The etch step (*O)3Si(OSi(CH3)3) + H2O(g) → (*O)3Si(OH) + Si(CH3)3(OH)(g) (H2O replacing OSi(CH3)3) on trimethylsilylated amorphous SiO2 (2.1 OSi(CH3)3 nm⁻², 2.1 OH nm⁻²) (initial coordination shell of the reacting Si: 4 O at 1.59, 1.61, 1.65 and 1.65 Å, scissile bond 1.59 Å, supercell area 1.45 nm²) was studied in RPBE//r2SCAN+rVV10 (remark: not checked against measurements; one patch of a glass that a learned potential made; one site of one small amorphous model), where its adsorption energy before reaction (negative if bound) equals 0.15 eV, its reaction energy (from the separated reactants to the separated products) equals -0.23 eV, its reaction energy (from the separated reactants to the adsorbed products, before desorption) equals -0.06 eV and its desorption energy of the gaseous product equals -0.17 eV.